DFT results

| compound | system | theory | remark | energy relative to the polar phase [meV per 4-atom cell] |
|---|---|---|---|---|
| SnS-structured monolayer SnSiSSe with Si and Se uppermost and Sn and S lowermost | high-symmetry nonpolar form, at the FE lattice parameters | HSE06 on r²SCAN+rVV10 geometries | not checked against measurements | 647.84 |